RuSi2 (ruthenium silicide) (space group I4/mcm, tetragonal) | r2SCAN | theoretical VBM–CBM gap: 0.00 eV
Ga3AlN4 (gallium aluminum nitride) (space group Pm, monoclinic) | LDA | theoretical VBM–CBM gap: 2.49 eV; vs observed: Al0.25Ga0.75N (alloy, amorphous): optical gap = 4.1 eV (film, from transmission cutoff near 300 nm, UV-visible transmission)
La2PdZnAs2O2 (space group P-4m2, tetragonal), -0.8% [100] uniaxial strain | r2SCAN | D(E) averaged from about 0.2 eV below to about 0.2 eV above EF: 0.444 states/eV per atom
InLiSn (space group F-43m) | PET-OMat-S (machine-learned potential) | ΔHf: -0.12 eV atom⁻¹
AlInGa4P2As4 (space group C222, orthorhombic) | HSEsol | average electron effective mass: 0.10 mₑ
CaPt3Cu2 (space group P6/mmm) | HSE06 | single-crystal elastic constant C44: 53.82 GPa | isotropic Poisson ratio (VRH): 0.297 | longitudinal wave velocity of the polycrystalline aggregate: 4.400 km s⁻¹ | speed of sound (shear waves, polycrystal): 2.365 km s⁻¹ | Debye temperature from elastic constants: 305.2 K
WFeCoSi (tungsten iron cobalt silicide) (space group F-43m, cubic), in the unit cell of NbFeCoSi | r2SCAN | avg. NN distance rNN: 2.528 Å | ⟨dNN⟩ (W site, 8-fold coordination): 2.528 Å
intermetallic V3Ru (space group Immm, orthorhombic) | PBEsol | e-ph coupling constant: 0.310 | average distance an electron travels between collisions at room temperature: 10.66 nm